When a (101) slab of Al$_4$Ir$_5$Mo (No. 123) (d$_{slab}$ = 8.6 Å) is calculated with r²SCAN, the mean nearest-neighbour (NN) spacing is 2.511 Å, the slab thickness between the outermost nuclei is 8.275 Å and the minimum distance between any two atoms is 2.441 Å.

We ran HSE06 on a (110) slab of ordered Hf$_{0.5}$Zr$_{0.5}$O$_2$ (No. 141) (d$_{slab}$ = 3.6 Å) and found that its theoretical E$_g$ is 5.07 eV.

When a freestanding sheet of PtSe$_4$Sn (No. 12) (1 ML) is calculated with MS2, the hole eff. mass (directional harmonic avg.) is 0.437 m_e.

We ran SevenNet-0 (machine-learned potential) on ordered Zn$_2$Si$_{0.5}$Ge$_{0.5}$O$_4$ (No. 82) and found that its shear sound speed (polycrystalline) is 2.871 km/s and its θ$_D$ from elastic constants is 417.4 K.

When a (10-10) slab of GaIrV (No. 189) (d$_{slab}$ = 12.4 Å) is calculated with PBEsol, the electronic density of states near the Fermi level (within about 0.2 eV) is 0.856 states/eV per atom.

When Ge$_{\mathrm{Ga}}$ (9-fold site) in Ga$_{12}$PtY$_4$ (No. 229) (1/24 substitution) is calculated with r2SCAN+SOC (remark: doubtful), the electronic density of states near the Fermi level (within about 0.4 eV) is 0.273 states/eV per atom.

We ran r2SCAN+D3(BJ) on a freestanding sheet of S$_3$Se$_7$Sn$_3$Zr$_2$ (No. 8) (layer count 2) and found that its mean nearest-neighbour (NN) spacing is 2.628 Å, its geometric thickness (center to center of the outermost atoms) is 9.731 Å and its mean spacing of neighbouring layers is 6.223 Å.

We ran PBEsol on a (110) slab of AlCoFe$_2$ (No. 216) (d$_{slab}$ = 9.9 Å) and found that its mean nearest-neighbour (NN) spacing is 2.396 Å, its slab thickness between the outermost nuclei is 8.222 Å and its minimum distance between any two atoms is 2.368 Å.

When neutral W$_{\mathrm{Ti}}$ (12-fold site) in In$_3$Ti$_4$W (No. 123) (supercell size: 32 atoms, reference: pure elements) is calculated with PET-OMat-S (machine-learned potential), the ΔE$_f$ is 2.00 eV.

We ran HSE06 on neutral V$_{\mathrm{Te}}$ (next to 3 Hg and 1 Zn) in ordered Hg$_{0.25}$Zn$_{0.75}$S$_{0.25}$Te$_{0.75}$ (No. 156) (32-atom supercell) and found that its theoretical largest gap near E$_F$ is 0.605 eV and its theoretical electronic gap between occupied and empty levels is 0.605 eV.

We ran rMS-RPBEl on neutral Sb$_{\mathrm{As}}$ (site 2 of 3) in As$_5$Ga$_6$Sb (No. 25) (supercell size: 24 atoms, reference: pure elements) (remark: doubtful: it includes the strain energy of another functional's geometry) and found that its ΔE$_f$ is 0.73 eV.

We ran PBEsol on the (100) surface of La2Zn2In (P4/mbm) (7.2 Å film) and found that its electronic density of states near the Fermi level (within about 0.2 eV) is 1.029 states/eV per atom.

When neutral V$_{\mathrm{Pt}}$ (site 2 of 3) in BPt$_3$ (No. 17) (32-atom cell, Pt-rich growth conditions) is calculated with r²SCAN, the ΔE$_f$ is 1.16 eV.

We ran PBEsol on a (100) slab of Ag$_5$F$_4$S (No. 87) (d$_{slab}$ = 7.8 Å) and found that its work function φ is 5.70 eV.

When F$_{\mathrm{O}}$ (site 3 of 5) in zinc molybdate (No. 12) (1/16 substitution) is calculated with PBEsol, the total spin magnetic moment of the cell is 0.997 μ_B and the largest on-site spin moment is 0.297 μ_B.

We ran vdW-DF2 on Be2Ge2PAs3 (C2) and found that its theoretical largest gap near E$_F$ is 0.817 eV and its theoretical electronic gap between occupied and empty levels is 0.817 eV.

We ran PBEsol on Pb$_{\mathrm{Zr}}$ in zirconium monosulfide (No. 129) (1/16 substitution) and found that its electronic density of states near the Fermi level (within about 0.4 eV) is 0.564 states/eV per atom.

When La3YSn4 (Cm) is calculated with MACE-MPA-0 (machine-learned potential), the shear sound speed (polycrystalline) is 2.007 km/s and the θ$_D$ from elastic constants is 211.8 K.

We ran PET-OMat-S (machine-learned potential) on neutral C$_{\mathrm{i}}$ in CV$_3$ (No. 59) (32-atom cell, C-rich growth conditions) and found that its ΔE$_f$ is -0.42 eV.

We ran PBEsol on neutral Y$_{\mathrm{In}}$ in AgAuIn$_3$PdY$_3$ (No. 143) (supercell size: 27 atoms, reference: pure elements) and found that its ΔE$_f$ is 0.93 eV.

We ran r2SCAN+D3(BJ) on Hg$_{\mathrm{Cd}}$ in double perovskite Ba$_2$CdO$_6$W (1/4 substitution) and found that its theoretical largest gap near E$_F$ is 2.966 eV and its theoretical electronic gap between occupied and empty levels is 2.966 eV.

When a freestanding sheet of Bi$_2$F$_{12}$Zn (No. 2) (1 ML) is calculated with BEEF-vdW, the IP is 10.89 eV.

When As substituting for P in BaSrPd2P2 (P-3m1) (1 in 8) is calculated with PBEsol, the electronic density of states near the Fermi level (within about 0.4 eV) is 0.572 states/eV per atom.

We ran r²SCAN on Mg$_2$Pb$_2$S$_5$Sn (No. 160) and found that its hole eff. mass (directional harmonic avg.) is 0.314 m_e.

We ran mBJ on HfO$_8$Sr$_6$ (No. 225) (remark: doubtful) and found that its hole eff. mass (directional harmonic avg.) is 1.500 m_e.

When Pt substituting for Ag in Ag2CdSiSe4 (I-42m) (1 in 8) is calculated with r²SCAN (remark: doubtful), the total spin magnetic moment of the cell is 0.332 μ_B and the largest on-site spin moment is 0.149 μ_B.

When neutral V$_{\mathrm{Sn}}$ in CrRh$_2$Sn (No. 139) (32-atom supercell) is calculated with r²SCAN, the mean radial shift ⟨Δr⟩ of the defect's first neighbours (negative if inward) is -0.079 Å and the maximum atomic displacement in the host lattice is 0.112 Å.

When neutral V$_{\mathrm{In}}$ in InMg$_7$ (No. 225) (64-atom supercell) is calculated with HSE12 (remark: doubtful), the electronic density of states near the Fermi level (within about 0.4 eV) is 0.331 states/eV per atom.

We ran mBEEF on neutral V$_{\mathrm{C}}$ (site 1 of 6) in Al$_4$C$_6$Hf$_2$Zr (No. 160) (supercell size: 52 atoms, reference: pure elements) (remark: doubtful: it includes the strain energy of another functional's geometry) and found that its ΔE$_f$ is 1.90 eV.

When Lu$_{\mathrm{La}}$ in AlLa$_3$MnS$_7$ (No. 173) (1/6 substitution) is calculated with PBEsol+DMFT (remark: not the ground state), the largest screened d-shell local moment in the paramagnetic phase is 4.698 μ_B and the maximum short-time (τ = 0) d-shell moment is 4.731 μ_B.

We ran r²SCAN on SeTe$_5$Zn$_6$ (No. 23) and found that its strong-absorption edge at α = 10 × 10⁴ cm⁻¹ is 2.493 eV, its reflectivity at 589 nm is 34.84 %, its RI at 589 nm is 3.872, its imaginary part of the refractive index at 589 nm is 0.189, its RI at 193 nm is 1.402 and its imaginary part of the refractive index at 193 nm is 2.317.

We ran HSE06 on AlGaInSb$_3$ (No. 38) and found that its theoretical E$_g$ is 0.00 eV.